Calculated properties

* monoclinic sodium tetratitanate (C2/m): r2SCAN average volume per atom 12 Å3/atom
* trigonal ScHf2N3 (P-3m1): HSE06 computed electronic band gap 0.0 eV
* NiPt3Si4 (P21/m), temperature: 1600: PET-MAD, by classical dynamics linear thermal expansivity α averaged over 300–1600 K in MD with a foundation potential 13.1 10⁻⁶/K
* orthorhombic Na2AuAs (Cmcm): r2SCAN formation energy of the most stable exchange antisite pair 1.49 eV
* tetragonal Mg2GeN2 (P42/mbc): PBEsol ΔEf -0.6 eV atom⁻¹
* monoclinic Ca8Mg8SiO4(AsO4)7F8 (C2): r²SCANh (remark: the magnetic order is undecided) max. atomic moment 0.39 μB, Js 0.02 T
* orthorhombic NaNi5Ge3 (Cmcm): r2SCAN average volume per atom 14 Å3/atom
* orthorhombic NaScTiO4 (Pmc21): r2SCAN D_calc 3.89 g/cm³, energy above the convex hull of competing phases 10 meV/atom, cohesive energy (E_coh) 6.26 eV atom⁻¹
* trigonal Ti3Ni4Ga2 (P-3m1), (11-21)-oriented surface, spin polarisation off: r2SCAN electron work function 4.1 eV
* hexagonal GST-147: r²SCAN+rVV10 D_calc 6.35 g/cm³, energy above the convex hull of competing phases 2 meV/atom, cohesive energy (E_coh) 2.85 eV atom⁻¹ [observed: density 6.503 g/cm³ (trigonal, calculated from lattice parameters)]
* Cu7Si (P-6m2): r²SCAN+rVV10 magnetization M 0.0 μ_B/atom
* A15 niobium-germanium, single bismuth impurity atom: r2SCAN bismuth heat of solution -0.29 eV, solution energy of Bi at the solubility limit -0.10 eV, misfit volume of Bi 9.2 Å^3
* orthorhombic Fe2CoAl (Immm), (112)-oriented surface: the study of adsorption in BEEF-vdW (on RPBE's structures) standard deviation of the hydrogen adsorption energy over the BEEF-vdW ensemble 0.07 eV, BEEF-vdW uncertainty in the adsorption energy of CO 0.13 eV, BEEF-vdW error estimate for the adsorption energy of H relative to that of CO 0.10 eV
* tetragonal ditungsten boride (I4/mcm): r²SCAN, for its lowest face E_surf 3.18 J m⁻², electron work function 5.02 eV
* tetragonal Ga3(NO2)4(NO3)16As (I-4), (110)-oriented surface: r²SCAN+rVV10 (remark: perhaps lowered by a distortion) surface energy per unit area 0.3 J m⁻²
* orthorhombic germanium(II) oxide (P212121): HSE06 computed electronic band gap 1.7 eV
* LaMoO4 (P21/c): r2SCAN shear modulus G 53 GPa, E 141 GPa
* Ni3IrSi8 (Pm-3m), (110) surface, no spin: RPBE surface energy per unit area 1.1 J m⁻²
* hexagonal potassium chromite (P63/mmc): r²SCAN+U shear modulus G 79 GPa, E 196 GPa
* triclinic Ca3AlTi2Si3O14F (P-1): r2SCAN average volume per atom 11 Å3/atom
* Ru15InB24 (P3m1), compare: mixture: RPBE RPBE band gap 0.00 eV
* rhombohedral CdGaPS (R3m): r²SCANh average volume per atom 22 Å3/atom
* orthorhombic AgGaTeSe (I212121): an optimally tuned hybrid (PBE-based) tuned SR EXX fraction 31.0 %, Wannier spread Ω of the orbital used for tuning 3.21 Å²
* orthorhombic CsK2BS3 (Pmmn): r²SCAN+rVV10 ΔEf -1.2 eV atom⁻¹
* BiSbTeSe2 (R3m): optB86b-vdW average volume per atom 30 Å3/atom
* Ti2GeC MAX phase (P63/mmc), (0001)-oriented surface: r2SCAN surface energy per unit area 2.6 J m⁻²
* tetragonal CaZrV2O8 (I-4m2): r²SCAN+rVV10 flatness of the Wulff construction 1, area fraction of the dominant facet family in the Wulff shape 73 %, weighted surface energy of the Wulff shape 0.91 J m⁻², E_form (5 nm NP) -3.001 eV atom⁻¹, sphericity of the Wulff shape 0.819
* Ta5W (C2/m): r²SCAN+rVV10 magnetization M 0.0 μ_B/atom
* triclinic AuRu11O48 (P1): r²SCAN+rVV10 ΔEf -0.5 eV atom⁻¹
* monoclinic Co2SnAs (P21/c): r²SCAN+rVV10 (remark: the magnetic order is undecided) max. atomic moment 0.43 μB, Js 0.00 T, modulus of the electron spin polarization P(EF) 0.00 %, magnetic energy difference ΔE = E_other − EFM (lowest-energy other order) -2 meV per magnetic atom
* YWB4 (Pbam), (041) surface: r²SCAN+rVV10 surface energy per unit area 2.8 J m⁻²
* tetragonal LaNiSi3 (I4mm): r2SCAN magnetization M 0.0 μ_B/atom